Computed values

formula  system  functional  remark  Si 2p ΔBE due to the defect (initial state, single atom, r = 3.2 Å from the defect centre) [eV]  Si 2p ΔBE due to the defect (initial state, single atom, r = 3.3 Å from the defect centre) [eV]  O 1s ΔBE due to the defect (initial state, single atom, r = 3.3 Å from the defect centre) [eV]  Si 2p ΔBE due to the defect (initial state, single atom, r = 3.4 Å from the defect centre) [eV]  initial-state ΔBE(Si 2p) due to the defect (avg. of 2 atoms, 3.6 Å from defect center) [eV]  Si 2p ΔBE due to the defect (initial state, single atom, r = 3.7 Å from the defect centre) [eV]
model 2 of the SiO2/Si(001) interface  interstitial H (charge +1; 1.9 Å into the Si from the interface; nearest its centre are H at 0.0 Å, Si at 1.6 Å and Si at 1.7 Å) in a stack  PBEsol on HSE06 geometries  atoms' shifts narrowly missed their lab check; one small model of the interface  0.47  0.38  0.40  0.57  0.39  0.50